Calculated properties

We ran TASK on a single oxygen vacancy flanked by 2 N that substitute for 2 O, near the interface of amorphous Al2O3 on amorphous InGaZnO4 (0.4 Å into the a-Al2O3 from interface 2) (remark: one site in one model; a nearby site is lower; a lower state of another sort isn't counted; includes a wider rearrangement of the stack; an unsure charge correction; the same calculation in HSE06 missed its lab check) and found that its (+4/+3) charge transition level above the a-InGaZnO4 VBM is 1.01 eV.